formula, symmetry, functional, remark, result
BeSnP2, I-42d, PBE, -, elastic modulus C33 122.3 GPa; elastic modulus C44 61.63 GPa; Poisson's ratio (Voigt–Reuss–Hill average) 0.218; longitudinal sound speed in the polycrystalline material 5.989 km/s; polycrystalline transverse sound velocity 3.594 km/s; Debye temperature from elastic constants 435.2 K
Zr2VN3, P-3m1, PBEsol, doubtful, elastic modulus C33 445.9 GPa; elastic modulus C44 200.8 GPa; Poisson's ratio (Voigt–Reuss–Hill average) 0.262
Pb3S2Se, P-3m1, PBEsol, -, elastic modulus C33 82.73 GPa; elastic modulus C44 49.74 GPa; Poisson's ratio (Voigt–Reuss–Hill average) 0.267
AlZnScO4, R3m, LDA, -, elastic modulus C33 327.5 GPa; elastic modulus C44 63.45 GPa